Calculated properties

orthorhombic selenious anhydride (Pmc21, No. 26), +2% (010) biaxial strain by GAM => me* 1.27 m₀
tetragonal silver bismuth ditelluride (I-42d, No. 122) by DFT-HSE06 => me* 0.69 m₀